Relaxed structures from a DFT study of interstitial H near the interface of HfO2 on GaN(0001)

They can include metastable forms and reference structures, such as a clean host or a free molecule. Learned potentials proposed many of the starting structures, and made any amorphous part.

A periodic cell (Ga150H9Hf72N150O146, charge +1), relaxed in HSE06:
527
Lattice="11.037 11.47 0 -11.92 11.47 0 0.3635 -0.1144 23.3649" pbc="T T T"
N 0.615 1.688 0.143
N -2.528 2.679 0.077
N -1.207 7.895 0.091
N -10.485 10.297 0.094
N 1.003 10.284 0.119
N -5.195 11.915 0.081
N 6.276 11.928 0.076
N -2.97 14.102 0.1
N -6.142 14.9 0.1
N 5.323 14.903 0.095
N 2.122 15.476 0.129
N -1.67 19.377 0.081
N 2.602 4.035 0.202
N -6.601 6.42 0.159
N 4.89 6.438 0.151
N -4.473 8.656 0.2
N 7.015 8.672 0.211
N -7.319 9.37 0.212
N 4.182 9.393 0.224
N 0.137 13.118 0.205
N -0.943 16.218 0.153
N 1.383 18.519 0.151
N -0.401 4.847 0.327
N -3.456 5.671 0.28
N 1.898 7.091 0.257
N -2.138 10.962 0.316
N 9.344 10.987 0.303
N -8.256 12.495 0.326
N -3.91 17.135 0.274
N 3.231 12.489 0.381
Ga 0.566 8.467 0.728
Ga -2.646 9.11 0.705
Ga 0.106 19.934 0.695
Ga -3.087 20.594 0.716
Ga -0.742 2.954 0.787
Ga -3.949 3.833 0.803
Ga 4.406 4.62 0.766
Ga -5.634 10.099 0.84
Ga -8.68 10.636 0.75
Ga 2.809 10.636 0.779
Ga -3.43 12.346 0.795
Ga 8.042 12.369 0.765
Ga -1.189 14.417 0.841
Ga -4.371 15.29 0.794
Ga 3.917 16.077 0.754
Ga 0.812 16.754 0.819
Ga -2.084 17.609 0.819
Ga -1.671 6.198 0.879
Ga 5.851 10.11 0.851
Ga -11.798 11.46 0.949
Ga -6.523 13.137 0.854
Ga 4.953 13.142 0.876
Ga -9.64 13.726 0.937
Ga 1.809 13.703 0.927
Ga 3.091 19.107 0.911
Ga 1.409 5.35 0.971
Ga -4.849 6.89 0.96
Ga 6.649 6.896 0.958
Ga 3.608 7.688 0.96
Ga -0.325 11.436 0.981
N 0.52 8.425 2.733
N -2.588 9.162 2.715
N -8.744 10.703 2.742
N 8.037 12.276 2.733
N 4.001 16.075 2.741
N 0.073 19.9 2.698
N -3.027 20.647 2.715
N -0.788 3.055 2.761
N -3.902 3.851 2.763
N 4.463 4.614 2.759
N -1.697 6.135 2.809
N -7.905 7.652 2.829
N -5.65 10.001 2.79
N 5.84 10.013 2.804
N 2.738 10.698 2.771
N -11.843 11.468 2.849
N -3.447 12.259 2.755
N -6.537 13.04 2.79
N 4.946 13.044 2.806
N -1.241 14.503 2.805
N -4.337 15.314 2.764
N 0.915 16.817 2.775
N -2.138 17.604 2.776
N 1.39 5.362 2.879
N -4.81 6.884 2.858
N 6.678 6.891 2.859
N 3.604 7.667 2.875
N -0.369 11.446 2.88
N -9.636 13.762 2.858
N 1.833 13.758 2.855
Ga -2.564 2.573 3.403
Ga -0.385 4.837 3.446
Ga -3.459 5.62 3.449
Ga -1.247 7.935 3.405
Ga -4.34 8.696 3.41
Ga 7.145 8.702 3.416
Ga -7.421 9.449 3.401
Ga 4.075 9.466 3.434
Ga -10.496 10.179 3.407
Ga 0.987 10.176 3.437
Ga -2.162 10.938 3.41
Ga 9.321 10.953 3.394
Ga -5.206 11.769 3.423
Ga 6.285 11.78 3.428
Ga -8.299 12.472 3.415
Ga 3.177 12.479 3.418
Ga -3.014 14.031 3.418
Ga -6.111 14.829 3.406
Ga 5.356 14.835 3.407
Ga 2.253 15.56 3.421
Ga -0.837 16.302 3.421
Ga -3.891 17.088 3.436
Ga 4.446 17.836 3.437
Ga 1.349 18.607 3.404
Ga -1.693 19.398 3.378
Ga 0.508 1.791 3.461
Ga 2.73 4.083 3.458
Ga 4.91 6.371 3.464
Ga 1.819 7.167 3.456
Ga 0.065 13.246 3.472
N -1.702 19.379 5.349
N 0.501 1.788 5.399
N -2.568 2.552 5.366
N 2.72 4.082 5.402
N -0.382 4.84 5.397
N -3.462 5.615 5.392
N -6.565 6.375 5.379
N 4.923 6.378 5.403
N 1.824 7.144 5.405
N -1.257 7.909 5.369
N -4.342 8.669 5.366
N 7.14 8.673 5.372
N -7.429 9.426 5.356
N 4.059 9.435 5.385
N -10.523 10.184 5.364
N 0.96 10.184 5.39
N -2.149 10.945 5.365
N 9.333 10.952 5.351
N -5.213 11.728 5.365
N 6.272 11.735 5.37
N -8.31 12.477 5.362
N 3.169 12.482 5.367
N 0.059 13.251 5.41
N -3.016 14.016 5.379
N -6.107 14.797 5.359
N 5.369 14.802 5.357
N 2.266 15.557 5.375
N -0.828 16.309 5.382
N -3.902 17.084 5.386
N 1.371 18.604 5.364
Ga 2.281 2.283 5.991
Ga -0.815 3.062 6.044
Ga -3.898 3.823 5.999
Ga 4.492 4.593 6.012
Ga 1.385 5.355 6.026
Ga -1.696 6.129 6.025
Ga -4.798 6.893 6.011
Ga 6.692 6.896 6.021
Ga 3.597 7.657 6.023
Ga 0.497 8.41 6.037
Ga -2.585 9.172 6.027
Ga 8.899 9.176 6.019
Ga -5.667 9.939 5.995
Ga 5.822 9.947 6.011
Ga -8.754 10.691 5.991
Ga 2.728 10.699 6.01
Ga -0.382 11.457 6.002
Ga 11.098 11.459 5.99
Ga -3.453 12.226 6.012
Ga 8.031 12.232 6.01
Ga -6.54 12.999 5.973
Ga 4.938 13.002 5.975
Ga 1.838 13.758 5.986
Ga -1.258 14.532 6.037
Ga -4.338 15.295 6.002
Ga 4.037 16.063 5.995
Ga 0.934 16.823 6.012
Ga -2.136 17.599 6.013
Ga 3.14 19.119 5.995
Ga 0.053 19.875 6.009
N 2.28 2.276 7.933
N 4.495 4.584 7.949
N -5.675 9.92 7.944
N -8.762 10.684 7.937
N 11.095 11.465 7.944
N -6.532 12.975 7.91
N 4.945 12.975 7.914
N 1.838 13.75 7.93
N 7.147 15.278 7.948
N 4.048 16.053 7.936
N -0.807 3.057 8.013
N 1.382 5.345 7.989
N -1.702 6.114 7.984
N -4.802 6.885 7.969
N 6.682 6.889 7.979
N 3.585 7.641 7.981
N 0.486 8.396 7.99
N -2.587 9.168 7.983
N 8.893 9.171 7.979
N 5.809 9.925 7.959
N 2.719 10.689 7.954
N -0.384 11.465 7.954
N -3.451 12.204 7.965
N 8.028 12.207 7.964
N -1.25 14.528 8.01
N -4.332 15.281 7.953
N 0.936 16.814 7.976
N -2.144 17.586 7.976
N 3.136 19.106 7.955
N 0.043 19.864 7.967
Ga 2.732 4.056 8.546
Ga -8.298 12.476 8.528
Ga 3.178 12.484 8.539
Ga -6.108 14.753 8.537
Ga 5.368 14.756 8.531
Ga 2.286 15.529 8.541
Ga 0.533 1.758 8.595
Ga -0.384 4.857 8.644
Ga -3.478 5.604 8.584
Ga 4.912 6.368 8.606
Ga 1.822 7.133 8.614
Ga -1.285 7.894 8.65
Ga -4.354 8.671 8.633
Ga 7.129 8.675 8.644
Ga -7.434 9.416 8.586
Ga 4.05 9.425 8.605
Ga 0.942 10.197 8.568
Ga -2.125 10.939 8.638
Ga 9.353 10.941 8.636
Ga -5.226 11.692 8.578
Ga 6.253 11.699 8.59
Ga 0.091 13.232 8.595
Ga -3.028 13.984 8.584
Ga 8.45 13.983 8.586
Ga -0.829 16.328 8.637
Ga -3.916 17.076 8.59
Ga 4.463 17.837 8.59
Ga 1.376 18.602 8.597
Ga -1.725 19.364 8.641
Ga 0.498 21.66 8.553
N -8.274 12.471 10.45
N 2.765 4.033 10.481
N -3.504 5.586 10.532
N -7.45 9.412 10.541
N 0.934 10.2 10.499
N -5.218 11.665 10.521
N 6.256 11.674 10.536
N 3.197 12.485 10.461
N -6.105 14.725 10.461
N 5.373 14.729 10.455
N 2.318 15.509 10.476
N -3.943 17.058 10.539
N 0.49 21.662 10.487
N 0.563 1.76 10.57
N 4.88 6.356 10.57
N 1.797 7.118 10.595
N -1.295 7.882 10.607
N -4.366 8.675 10.586
N 7.112 8.678 10.6
N 4.03 9.422 10.56
N -2.102 10.936 10.601
N 9.374 10.938 10.601
N 0.12 13.237 10.571
N -3.032 13.953 10.557
N 8.448 13.952 10.557
N -0.823 16.327 10.648
N 4.433 17.828 10.555
N 1.352 18.587 10.579
N -1.736 19.352 10.6
N -0.377 4.855 10.654
Ga 2.373 2.26 11.11
Ga -0.81 3.026 11.068
Ga 4.525 4.528 11.12
Ga 1.469 5.276 11.127
Ga -4.815 6.891 11.14
Ga 0.466 8.451 11.115
Ga -8.775 10.712 11.06
Ga 2.704 10.724 11.078
Ga -6.52 12.957 11.14
Ga 1.923 13.742 11.124
Ga -1.251 14.499 11.072
Ga -4.373 15.255 11.056
Ga 7.105 15.253 11.053
Ga 4.08 16.001 11.105
Ga 1.019 16.749 11.117
Ga 0.024 19.914 11.112
Ga 6.667 6.891 11.156
Ga 3.565 7.658 11.192
Ga -0.343 11.449 11.248
Ga 11.136 11.44 11.24
Ga -3.481 12.136 11.162
Ga 7.996 12.138 11.175
Ga 4.95 12.968 11.154
Ga 3.116 19.124 11.181
Ga -1.782 6.121 11.291
Ga -2.604 9.161 11.338
Ga 8.878 9.161 11.341
Ga -5.71 9.936 11.259
Ga 5.77 9.944 11.282
Ga -2.222 17.593 11.296
O -8.984 10.995 12.847
O -0.893 2.766 12.918
O 2.069 5.255 12.935
H -2.638 9.254 12.895
H 8.867 9.252 12.896
O 2.486 11.03 12.859
O -6.533 12.715 12.939
O -1.336 14.251 12.923
O -4.415 15.134 12.925
O 7.064 15.126 12.922
O -7.124 15.678 12.945
O 4.344 15.682 12.932
O 1.593 16.719 12.935
O 2.51 2.338 12.999
O -5.089 6.869 12.982
O 6.404 6.861 12.999
O 0.631 8.619 12.985
O 4.905 12.752 12.951
O 2.042 13.868 13.022
O 0.186 20.069 12.989
O -2.242 6.228 13.06
O 3.394 7.85 13.078
O -5.839 9.903 13.121
O 5.641 9.915 13.146
O -11.584 11.51 13.117
O -0.12 11.538 13.123
O -3.618 12.06 13.089
O 7.851 12.062 13.105
O -2.661 17.704 13.072
O 2.931 19.312 13.068
Hf 0.692 1.894 13.94
Hf 1.531 7.031 13.877
Hf -3.115 13.918 13.892
Hf 8.367 13.919 13.905
Hf 1.072 18.481 13.891
Hf 0.236 13.379 13.981
Hf -5.064 5.072 14.075
Hf -7.979 12.248 14.12
Hf -5.495 16.541 14.104
Hf -6.363 8.001 14.171
Hf 5.138 8.017 14.186
Hf 3.474 12.28 14.157
Hf 3.34 4.329 14.331
Hf -10.249 10.162 14.32
Hf 1.22 10.185 14.326
Hf 2.873 15.778 14.312
O 4.699 6.011 14.626
Hf -4.6 11.033 14.601
Hf 6.887 11.056 14.646
O 4.242 17.477 14.608
O -0.053 5.966 14.656
O -0.499 17.431 14.693
Hf -2.065 6.17 14.993
O -4.69 8.97 14.976
O 6.834 8.976 14.973
Hf -2.509 17.636 15.007
O 1.474 3.388 15.118
O -2.511 4.073 15.053
O -8.393 10.417 15.139
O 3.079 10.432 15.15
O -2.957 15.542 15.05
O -10.037 12.268 15.161
O 1.436 12.27 15.152
O 1.013 14.855 15.205
O -1 1.808 15.353
O 2.404 5.894 15.403
O -1.48 13.27 15.356
O -7.909 13.943 15.402
O 3.516 13.985 15.441
O 1.952 17.335 15.42
O 1.435 8.273 15.454
O -6.341 11.802 15.534
O 5.121 11.849 15.536
O -4.187 13.164 15.518
O 7.321 13.162 15.541
O 1 19.722 15.472
O -4.064 6.282 15.568
O -4.503 17.727 15.586
O -0.153 10.152 15.795
O -5.933 15.53 15.803
O 5.572 15.531 15.764
O -0.569 21.622 15.804
O -2.959 10.682 15.871
O 8.571 10.709 15.88
O -7.208 8.329 16.109
O 4.278 8.346 16.102
O -1.8 7.911 16.232
O -2.231 19.394 16.216
Hf 0.685 4.898 16.272
Hf 0.224 16.389 16.335
Hf -3.671 8.789 16.657
Hf 7.845 8.834 16.66
Hf -1.237 11.611 16.672
Hf 10.294 11.646 16.669
Hf -5.891 13.649 16.69
Hf 5.542 13.666 16.702
O -1.531 5.264 16.827
Hf -7.288 10.328 16.834
Hf 4.18 10.354 16.836
Hf -2.154 3.1 16.912
Hf -9.36 13.592 16.904
Hf -2.576 14.579 16.893
O -1.963 16.717 16.856
Hf 2.979 7.067 17.005
Hf 2.055 13.639 17.006
Hf 2.515 18.547 16.997
Hf 0.021 8.546 17.146
O -5.25 10.116 17.146
O 6.236 10.164 17.097
O 2.45 4.209 17.234
Hf -0.446 20.034 17.162
O 4.594 5.811 17.348
O 4.158 17.257 17.304
Hf -4.857 5.426 17.397
O 0.767 6.537 17.424
O 1.931 15.765 17.379
Hf -5.303 16.899 17.442
O 0.373 12.657 17.549
O 0.285 18.048 17.494
O 0.888 1.255 17.619
O -0.156 3.625 17.603
O -4.405 14.889 17.584
O 7.056 14.9 17.588
O -0.59 15.058 17.633
O -8.376 11.897 17.683
O 3.074 11.937 17.686
O -4.648 7.461 17.899
O 6.9 7.481 17.901
O 2.054 8.837 17.859
O 1.622 20.332 17.861
O -2.14 12.882 18.03
O 9.366 12.873 18.019
O 3.938 14.252 18.083
O -0.863 10.148 18.174
O -7.621 14.168 18.165
O -1.271 21.66 18.186
O -5.78 12.36 18.351
O 5.626 12.356 18.355
O -3.289 9.484 18.672
O 8.197 9.568 18.65
Hf 3.704 4.626 18.834
Hf -1.139 5.592 18.787
O -3.087 5.812 18.8
O 4.425 9.753 18.806
Hf 3.329 16.14 18.805
O -3.559 17.219 18.838
O -7.062 9.845 18.857
Hf -1.593 17.049 18.859
O 2.976 6.614 19.1
O -0.83 7.566 19.117
Hf 6.354 10.528 19.13
O 2.617 18.151 19.072
O -1.528 19.078 19.104
Hf 0.052 2.329 19.206
Hf -5.079 10.518 19.155
Hf -0.425 13.691 19.2
O -6.146 16.216 19.248
O 5.382 16.27 19.244
O 1.671 14.162 19.371
O 1.905 3.267 19.496
O -1.562 3.658 19.529
Hf -7.551 12.477 19.606
Hf 3.803 12.558 19.609
Hf -3.679 7.537 19.745
Hf -8.612 8.863 19.706
Hf 2.851 8.852 19.71
O -1.878 15.164 19.661
Hf -4.01 19.043 19.709
Hf -1.817 10.386 19.94
Hf 9.643 10.499 19.921
O -0.069 0.606 20.312
O 2.343 10.68 20.294
O -0.526 11.973 20.313
O 6.463 8.906 20.431
O -9.067 10.668 20.385
O -3.535 11.564 20.418
O 7.875 11.617 20.407
O -5.075 8.885 20.458
O -6.16 11.46 20.745
O 5.205 11.453 20.709
O -6.381 13.891 20.739
O 4.977 13.914 20.724
O 0.906 16.538 20.796
O 0.902 19.331 20.838
O -2.405 8.603 20.931
O 3.824 4.673 20.997
O 1.443 7.903 20.956
O 3.439 16.144 20.968
O -2.874 20.232 20.974
O -1.464 5.804 21.067
O -7.493 7.874 21.139
O 4.054 7.929 21.112
O -9.065 12.992 21.137
Hf -5.791 15.807 21.145
O -1.876 17.366 21.07
O -4.662 6.403 21.205
O -0.311 9.774 21.221
O 7.353 14.754 21.198
Hf 5.58 15.83 21.157
O -5.056 17.906 21.173
O -0.735 21.335 21.172
O 0.018 2.94 21.33
Hf -0.568 7.73 21.259
O -0.303 14.278 21.299
O -4.006 14.84 21.272
Hf -1.094 19.298 21.273
O 1.228 5.255 21.363
O 2.456 12.884 21.353
Hf 2.022 3.366 21.545
Hf -1.755 3.846 21.52
Hf 6.553 12.725 21.454
Hf -4.791 12.758 21.476
Hf 1.633 14.753 21.483
Hf 2.167 17.874 21.455
Hf 2.739 6.445 21.592
Hf 1.009 11.336 21.582
Hf -10.456 11.388 21.56
Hf -1.948 15.387 21.687
Hf -5.739 8.017 22.108
Hf 5.812 8.031 22.067
H -3.667 17.246 22.648
H 0.223 4.948 22.715
H -3.2 5.811 22.66
H -1.681 10.875 22.672
H 9.796 10.866 22.657
H -7.938 12.495 22.678
H 3.514 12.474 22.731
